First-principles data

| formula | symmetry | theory | result |
|---|---|---|---|
| tetragonal SrMg9Pt2 | I41/amd | DFT-r2SCAN | interband ε2 (0.5 eV) 115; interband ε2 (0.75 eV) 66; interband ε2 (1 eV) 47; interband ε2 (1.25 eV) 29; interband ε2 (1.5 eV) 21; interband ε2 (2 eV) 13 |
| orthorhombic ZrTi2Mn | Immm | DFT-r2SCAN | interband ε2 (0.5 eV) 36; interband ε2 (0.75 eV) 40; interband ε2 (1 eV) 36; interband ε2 (1.25 eV) 28; interband ε2 (1.5 eV) 29; interband ε2 (2 eV) 32 |
| rhombohedral ordered Ba0.75Sr0.25Pt2 | R3m | DFT-r2SCAN | interband ε2 (0.5 eV) 36; interband ε2 (0.75 eV) 22; interband ε2 (1 eV) 21; interband ε2 (1.25 eV) 19; interband ε2 (1.5 eV) 23; interband ε2 (2 eV) 30 |
| tetragonal Mn6NiRh | P4/mmm | DFT-r2SCAN | interband ε2 (3 eV) 18; interband ε2 (5 eV) 8.1 |
| orthorhombic Sr2Ir3Sb4 | Fmmm | DFT-r2SCAN | interband ε2 (3 eV) 16; interband ε2 (5 eV) 7.7 |
| Ba2Zn4InSn3 | P-4m2 | DFT-r2SCAN | interband ε2 (3 eV) 18; interband ε2 (5 eV) 5.1 |
| orthorhombic Y3Au2Zn2Si4 | Immm | DFT-r2SCAN | interband ε2 (0.5 eV) 34; interband ε2 (0.75 eV) 22; interband ε2 (1 eV) 19; interband ε2 (1.25 eV) 20; interband ε2 (1.5 eV) 20; interband ε2 (2 eV) 18 |
| tetragonal Pd2InBi | P4/mmm | DFT-r2SCAN | interband ε2 (3 eV) 11; interband ε2 (5 eV) 8.3 |
| tetragonal Sr2Rh4ZnGa3 | P-4m2 | DFT-r2SCAN | interband ε2 (0.5 eV) 71; interband ε2 (0.75 eV) 51; interband ε2 (1 eV) 36; interband ε2 (1.25 eV) 27; interband ε2 (1.5 eV) 27; interband ε2 (2 eV) 18 |
| tetragonal BaHg4 | I4/mmm | DFT-r2SCAN | interband ε2 (0.5 eV) 62; interband ε2 (0.75 eV) 27; interband ε2 (1 eV) 29; interband ε2 (1.25 eV) 32; interband ε2 (1.5 eV) 33; interband ε2 (2 eV) 20 |
| LaPdCu | P-6m2 | DFT-r2SCAN | interband ε2 (0.5 eV) 46; interband ε2 (0.75 eV) 37; interband ε2 (1 eV) 39; interband ε2 (1.25 eV) 23; interband ε2 (1.5 eV) 16; interband ε2 (2 eV) 13 |
| hexagonal Hf2VAl3 | P63/mmc | DFT-r2SCAN | interband ε2 (0.5 eV) 30; interband ε2 (0.75 eV) 37; interband ε2 (1 eV) 40; interband ε2 (1.25 eV) 41; interband ε2 (1.5 eV) 36; interband ε2 (2 eV) 22 |
| monoclinic Sc2Zr2N3 | C2/m | DFT-r2SCAN | interband ε2 (0.5 eV) 45; interband ε2 (0.75 eV) 31; interband ε2 (1 eV) 21; interband ε2 (1.25 eV) 16; interband ε2 (1.5 eV) 16; interband ε2 (2 eV) 15 |
| Sn5SbTe4 | I4/mmm | r²SCAN+rVV10 | interband ε2 (3 eV) 12; interband ε2 (5 eV) 2.1 |
| orthorhombic Y6RuAg5 | Cmmm | DFT-r2SCAN | interband ε2 (0.5 eV) 59; interband ε2 (0.75 eV) 30; interband ε2 (1 eV) 19; interband ε2 (1.25 eV) 11; interband ε2 (1.5 eV) 9.1; interband ε2 (2 eV) 9.8 |
| tetragonal Sr2Ru5Ga9 | I4/mmm | DFT-r2SCAN | interband ε2 (3 eV) 13; interband ε2 (5 eV) 10 |
| tetragonal Ta3Mn2 | P4/mmm | DFT-r2SCAN | interband ε2 (0.5 eV) 27; interband ε2 (0.75 eV) 25; interband ε2 (1 eV) 24; interband ε2 (1.25 eV) 29; interband ε2 (1.5 eV) 33; interband ε2 (2 eV) 31 |
| tetragonal Y5ScAl4 | P4/mmm | DFT-r2SCAN | interband ε2 (0.5 eV) 24; interband ε2 (0.75 eV) 19; interband ε2 (1 eV) 22; interband ε2 (1.25 eV) 29; interband ε2 (1.5 eV) 36; interband ε2 (2 eV) 25 |
| Heusler ScPd2In | - | DFT-r2SCAN | interband ε2 (3 eV) 9.4; interband ε2 (5 eV) 9.5 |
| cubic ZrPdAgIn | F-43m | DFT-r2SCAN | interband ε2 (0.5 eV) 18; interband ε2 (0.75 eV) 25; interband ε2 (1 eV) 31; interband ε2 (1.25 eV) 27; interband ε2 (1.5 eV) 22; interband ε2 (2 eV) 11 |
| cubic ScAuZn2 | Fm-3m | DFT-r2SCAN | interband ε2 (3 eV) 7.9; interband ε2 (5 eV) 14 |
| orthorhombic Mg2Ag3Zn3 | Pmmm | DFT-r2SCAN | interband ε2 (3 eV) 8.6; interband ε2 (5 eV) 2.2 |
| Sr2PdPt3As4 | P-4m2 | DFT-r2SCAN | interband ε2 (3 eV) 7.8; interband ε2 (5 eV) 6.9 |
| monoclinic Y4Pd3Pt | Pm | DFT-r2SCAN | interband ε2 (0.5 eV) 45; interband ε2 (0.75 eV) 47; interband ε2 (1 eV) 35; interband ε2 (1.25 eV) 25; interband ε2 (1.5 eV) 18; interband ε2 (2 eV) 14 |
| monoclinic La2Ni2Al3 | C2/m | DFT-r2SCAN | interband ε2 (3 eV) 12; interband ε2 (5 eV) 7.4 |
| BaSrCa2Ni | P4/mmm | DFT-r2SCAN | interband ε2 (0.5 eV) 36; interband ε2 (0.75 eV) 37; interband ε2 (1 eV) 30; interband ε2 (1.25 eV) 19; interband ε2 (1.5 eV) 16; interband ε2 (2 eV) 10 |
| tetragonal ordered LiMgRhIn0.5Ga0.5 | P-4m2 | DFT-r2SCAN | interband ε2 (0.5 eV) 48; interband ε2 (0.75 eV) 25; interband ε2 (1 eV) 21; interband ε2 (1.25 eV) 14; interband ε2 (1.5 eV) 7.8; interband ε2 (2 eV) 9.8 |
| Ba2Pt2Ga | C2/c | DFT-r2SCAN | interband ε2 (3 eV) 8.4; interband ε2 (5 eV) 6.5 |
| triclinic MgGaSn | P-1 | DFT-r2SCAN | interband ε2 (3 eV) 15; interband ε2 (5 eV) 3.4 |
| Sc2Rh2Zn | Immm | DFT-r2SCAN | interband ε2 (3 eV) 18; interband ε2 (5 eV) 8.3 |
| Zr3Cu2Ga4 | C2/m | DFT-r2SCAN | interband ε2 (0.5 eV) 46; interband ε2 (0.75 eV) 33; interband ε2 (1 eV) 28; interband ε2 (1.25 eV) 24; interband ε2 (1.5 eV) 20; interband ε2 (2 eV) 16 |
| Ni6PtSb | Fm-3m | DFT-r2SCAN | interband ε2 (3 eV) 10; interband ε2 (5 eV) 7.1 |